Computed values

| compound | space group | method | remark | residual resistivity per at.% of excess Rh (dilute limit, with Rh on Si's site as the compensating defect) [μΩ cm] |
|---|---|---|---|---|
| RhSi | Pnma | RPBE + defect scattering theory | not checked against measurements; this defect holds the excess only above a site fraction of about 5e-07 at 400 °C; only the initial slope, as a whole at.% may add far less | 282 |